crystal; system; functional; smallest-magnitude principal value of the ¹⁴N hyperfine tensor [MHz]; ¹⁴N principal hyperfine coupling constant (middle by magnitude) [MHz]; largest-magnitude principal value of the ¹⁴N hyperfine tensor [MHz]; core spin-polarisation contribution to the ¹⁴N Fermi contact term [MHz]
AlN (aluminum nitride); (Ca_Al + B_Al) complex, charge 0, spin 1/2, about Cs symmetry, nucleus: N with 3 Al at 1.91 to 1.92 Å, with the most spin; hybrid DFT (HSE06); -11.9; -12.1; 99.3; -36.9